Calculated properties

With PBEsol, we obtain for CaLa2SnO6 [#146] a static dielectric constant of 20.9.
Calculations on Ag2CuTaTe4 [#111] (P = 6 GPa) with PBEsol (remark: doubtful) yield a static dielectric constant of 11.9.
Calculations on Na2PbCl4 [Cmmm] with r2SCAN yield a static dielectric constant of 9.1.
With PBEsol, we obtain for K3Ta2SbO9 [#164] (remark: doubtful: two programs disagree under PBEsol) a static dielectric constant of 33.2.
With PBEsol, we obtain for Al5P3As2 [#8] (P = 2 GPa) a static dielectric constant of 10.8.
With r2SCAN, we obtain for SrMg2TeO6 [#148] (P = 10 GPa) a static dielectric constant of 10.4.
Calculations on Mg2CdZn2O5 [#160] with PBEsol (remark: doubtful) yield a static dielectric constant of 8.8.
With PBEsol, we obtain for Mg2CdZnTe4 [#8] (uniaxial [010] strain of +1.5%, laterally clamped) a static dielectric constant of 9.7.
With r2SCAN+D3(BJ), we obtain for MgAl2Se4 [#121] (under biaxial strain of +1.5% in the (001) plane) a static dielectric constant of 7.5.
With PBEsol, we obtain for In5ScN6 [#157] (remark: doubtful) a static dielectric constant of 13.3.
With LDA, we obtain for CsGaH4 [F-43m] a static dielectric constant of 5.1.
Calculations on In2SrF4 [#139] with LDA yield a static dielectric constant of 21.7.
Calculations on RaMgPH [#156] (under biaxial strain of -1% in the (0001) plane) with r2SCAN yield a static dielectric constant of 14.0.
With r2SCAN, we obtain for Mg2CuGaSe4 [#121] (uniaxially strained by +2.4% along [110]) a static dielectric constant of 8.6.
Calculations on BaBO3 [#1] with PBEsol yield a static dielectric constant of 8.7.
With PBEsol, we obtain for calcium fluoroberyllate (CaBeF4) [#88] a static dielectric constant of 7.6.